Computed values

Task: estimate the Boltzmann equation in the hybrid HSE06 result for Ba3Sc2O6 (I4/mmm, no. 139).
Answer: wave-like tunneling fraction of κ_L at 300 K from the Boltzmann transport equation with HSE06 9.59 %, lattice thermal conductivity anisotropy ratio κ_max/κ_min at 300 K (BTE, HSE06) 1.64, HSE06 Boltzmann-transport lattice thermal conductivity κ_l along the poorest-conducting direction at 300 K 2.77 W m-1 K-1, HSE06-BTE average phonon linewidth normalized by frequency at 300 K 2.99 % and HSE06 lattice thermal conductivity κ_lat at 300 K, averaged over x, y and z 3.96 W m-1 K-1